{"formula": "MoSi2", "sg": "I4/mmm", "case": "C11b structure, in compression along [100], other stresses relaxed", "xc": "RPBE", "remark": "past the first instability in r2SCAN", "true compressive stress (at 12% compressive strain) [GPa]": 44.8, "true compressive stress (at 14% compressive strain) [GPa]": 49.9, "true compressive stress (at 15% compressive strain) [GPa]": 50.5, "true compressive stress (at 15.5% compressive strain) [GPa]": 50.4, "true compressive stress (at 16% compressive strain) [GPa]": 18.8}
{"formula": "Ru", "sg": "P63/mmc", "case": "in compression along [10-10], other stresses relaxed", "xc": "r2SCAN", "true compressive stress (at 0.8% compressive strain) [GPa]": 4.18, "true compressive stress (at 2% compressive strain) [GPa]": 10.9, "true compressive stress (at 4% compressive strain) [GPa]": 23.2, "true compressive stress (at 6% compressive strain) [GPa]": 36.5, "true compressive stress (at 8% compressive strain) [GPa]": 49.9, "true compressive stress (at 10% compressive strain) [GPa]": 61.5}